amorphous SiO2 with 4.1×10¹⁴ OH/cm², reaction O-H* + RuCp2 → O-Ru(C5H5)* + CpH (RuCp2 = bis(cyclopentadienyl)ruthenium) at a full inhibitor layer of trimethoxy(propyl)silane (bound by Si(nPr)(OMe)3 + H* → SiC5H13O2* + CH4O; 2.8 per nm²), less one molecule per cell,, 1.45 nm² surface unit cell by r2SCAN+rVV10 (remark: one patch of a glass that a learned potential made; the slab has a lower form) -> dTS(H–C), reacting atoms 1.40 angstrom, dTS(Ru–O), reacting atoms 3.33 angstrom, d(O–H)_TS, shortest of 3 reacting pairs 0.98 angstrom, d(O–H)_TS, longest of 3 reacting pairs 2.28 angstrom, d(Ru–C)_TS, shortest of 5 reacting pairs 2.23 angstrom, d(Ru–C)_TS, longest of 5 reacting pairs 2.95 angstrom